crystal, case, theory, remark, log10 of the rate constant of the reaction from the adsorbed state in s⁻¹ (250 °C)
"methyl-terminated amorphous SiO2 with residual OH (2.8 Si-CH3 and 1.4 OH per nm²), a model of SiOCH", "reaction O-H* + Ru(cymene)(chd) → O-Ru(chd)(cymene·H)* (Ru(cymene)(chd) = (1,3-cyclohexadiene)(p-cymene)ruthenium) at a full inhibitor layer of acetic acid (bound by AcOH + OH* → C2H3O2* + H2O; 0.7 per nm²), 1.45 nm² cell, gas at 10 Pa", transition-state theory on optB88-vdW//r2SCAN+rVV10, not checked against measurements; an unconfirmed saddle; one patch of a glass that a learned potential made; the slab may have a lower form; with estimated vibrations, -6.4
amorphous HfO2 with 6.7 OH per nm², "reaction O-H* + HfCp(NMe2)3 → O-Hf(C5H5)(NMe2)2* + HNMe2 (HfCp(NMe2)3 = (cyclopentadienyl)tris(dimethylamido)hafnium) at a full inhibitor layer of butylphosphonic acid (bound by BuPO3H2 + OH* → PC4H10O3* + H2O; 3.3 per nm²), 1.19 nm² cell, gas at 10 Pa", transition-state theory on optB88-vdW//r2SCAN+rVV10, "not checked against measurements; from a constrained structure, not a true saddle; one patch of a glass that a learned potential made; with estimated vibrations", -37.9